| Formula | Symmetry | Case | Functional | Remark | Formation energy [eV] |
|---|---|---|---|---|---|
| ordered Ba0.75Sr0.25Au | Im-3m, No. 229 | neutral N in an interstitial position (N_i), 32-atom cell, from the pure elements | r²SCAN+SOC | doubtful: it includes the strain energy of another functional's geometry | 0.27 |
| CdZn3Te4 | P-4m2 | neutral Cd vacancy, 32-atom cell, from the pure elements | HSE06 | doubtful: it includes the strain energy of another functional's geometry | 3.02 |
| V2ZnO4 | R3m, No. 160 | neutral vacancy on the vanadium sublattice (v_V) (4-fold site), 28-atom cell, from the pure elements | PBEsol | - | 1.35 |
| Sc3ZrO | Cm | neutral O vacancy (next to 6 Sc), 30-atom cell, from the pure elements | vdW-DF | doubtful: it includes the strain energy of another functional's geometry | 6.31 |
| W2Mo3AlN6 | P3m1 | neutral W-on-Al antisite, 48-atom cell, from the pure elements | PBEsol | - | 2.43 |
| Al2CuMo | Cmmm, No. 65 | neutral vacancy on the Al sublattice (V_Al), 32-atom cell, from the pure elements | PBEsol | - | 2.74 |
| ordered Na0.5Li0.5YF4 | Cmcm, No. 63 | neutral vacancy on the F sublattice (V_F) (next to 1 Li, 1 Na and 2 Y), 24-atom cell, from the pure elements | TM | doubtful: it includes the strain energy of another functional's geometry | 6.74 |
| InIr2Hf | I4/mmm, No. 139 | neutral vacancy on the Hf sublattice (V_Hf), 32-atom cell, from the pure elements | HSE06 | doubtful: it includes the strain energy of another functional's geometry | 5.31 |
| Ga5InP2As4 | Cm, No. 8 | neutral In-on-As antisite defect (In_As) (site 1 of 4), 36-atom cell, from the pure elements | HSE06 | doubtful: it includes the strain energy of another functional's geometry | 3.00 |
| ordered Ta1.5Nb1.5WC2 | P3m1, No. 156 | neutral vacancy on the C sublattice (V_C) (next to 6 Ta), 48-atom cell, from the pure elements | MACE-MPA-0 (machine-learned potential) | - | 2.58 |
| Li2SiO3 | Cmc2_1, No. 36 | neutral H in an interstitial position (H_i), 36-atom cell, from the pure elements | MACE-MPA-0 (machine-learned potential) | - | 0.89 |
| Ru4NbY3 | P4/mmm, No. 123 | neutral Ru-on-Nb antisite defect (Ru_Nb), 32-atom cell, from the pure elements | r2SCAN | - | 2.67 |
| SnLaSe | P4/nmm, No. 129 | neutral Sn-on-La antisite defect (Sn_La), 24-atom cell, from the pure elements | mBEEF | doubtful: it includes the strain energy of another functional's geometry | 4.49 |
| InTi3S6 | P-3m1, No. 164 | neutral interstitial S (S_i), 30-atom cell, from the pure elements | MS-PBEl | doubtful: it includes the strain energy of another functional's geometry | 0.20 |
| Ti2VSi2Ge | Cmmm | neutral Si vacancy, 36-atom cell, from the pure elements | LDA | doubtful: it includes the strain energy of another functional's geometry | 2.34 |
| Hf4SSe4Te3 | P1 | neutral Hf vacancy (next to 2 S and 4 Se), 24-atom cell, from the pure elements | optB88-vdW | doubtful: it includes the strain energy of another functional's geometry | 6.41 |
| Pt3VLa2Si4 | P-4m2, No. 115 | neutral Si-on-Pt antisite defect (Si_Pt) (5-fold site), 30-atom cell, from the pure elements | PBEsol | - | 1.50 |
| ZnK3F6 | I4/m, No. 87 | neutral interstitial F (F_i), 30-atom cell, from the pure elements | HSE06 | doubtful: it includes the strain energy of another functional's geometry | 0.23 |
| RbNaHgF6 | P312 | neutral F interstitial, 27-atom cell, from the pure elements | HSE06 | doubtful: it includes the strain energy of another functional's geometry | -1.26 |
| In2S | R-3m, No. 166 | neutral vacancy on the In sublattice (V_In) (3-fold site), 24-atom cell, In-rich | PBEsol | - | 0.20 |
| Pt7Ir | Fm-3m, No. 225 | neutral vacancy on the Ir sublattice (V_Ir), 32-atom cell, Pt-rich | PET-OMAD-S (machine-learned potential) | - | 1.16 |
| Al5NbTi4 | Cm, No. 8 | neutral vacancy on the Ti sublattice (V_Ti) (next to 9 Al and 3 Ti), 30-atom cell, from the pure elements | PBEsol | - | 2.01 |
| La2Pd3RuGe4 | P-4m2 | neutral Ru-on-Pd antisite (5-fold site), 30-atom cell, from the pure elements | SOGGA11 | doubtful: it includes the strain energy of another functional's geometry | 0.82 |
| WV6Ge | Pm-3, No. 200 | neutral Ge-on-vanadium antisite defect (Ge_V), 32-atom cell, from the pure elements | r2SCAN | - | 0.57 |